DFT results

| crystal | case | method | remark | reaction energy with each species adsorbed separately [eV] |
|---|---|---|---|---|
| surface reaction SiH2N(C(CH3)(NCH3))(CH3)(ads) → Me-amd(ads) + SiH2(ads) on δ-Ni2Si(100) (Ni termination, b < a < c) | Me-amd: N,N'-dimethylacetamidinate | r²SCAN+rVV10//rev-vdW-DF2 | not checked against measurements | 0.34 |
| the reaction H2O* → OH* + H* on Mo(110) | - | r²SCAN+rVV10//rev-vdW-DF2 | not checked against measurements | -1.58 |